First-principles data

a free-standing (100) film of 6 cation layers cut from monoclinic (P21/c) HfO2, at -1.5% biaxial strain, bare / one-shot HSE06 on r2SCAN+rVV10 orbitals and geometries (remark: not checked against measurements; the k-mesh can miss a band edge) / VBM depth below the mean vacuum level of the two faces 8.32 eV / electron affinity E_vac − E_C (avg. of both sides) 2.80 eV / calculated E_g (counting any surface states) 5.51 eV
monoclinic Ga2O3, Zn incorporated on the Ga sublattice (ZnGa), charge +1, spin 1, on the Ga site with 4 O at a mean 1.84 Å, about Cs symmetry, nucleus: O with 3 Ga at 1.87 to 2.03 Å, 2.37 Å from the atom with the most spin, mean of 2 alike / PBEsol on HSE06 geometries / a_iso(¹⁷O) -18.7 MHz / oxygen-17 anisotropic hyperfine constant b, defined by A∥ = a + 2b -20.8 MHz / ¹⁷O quadrupole coupling constant 1.03 MHz / net unpaired spin inside the atomic Voronoi polyhedron 0.262 electrons
amorphous InGaZnO4 quenched at 270 K/ps, Ga atom (bonded to 4 O at 1.79 to 1.89 Å), quenched structure 7, no defects / r2SCAN with semicore states (remark: such values missed their lab check; a learned potential made the glass) / ⁷¹Ga quadrupole coupling C_Q (eQV_zz/h) -22.2 MHz
Nb3Ir (Pm-3n), r2SCAN structure / PBEsol / resistivity–mean free path product, constant-λ approximation 12.7 ×10⁻¹⁶ Ω m²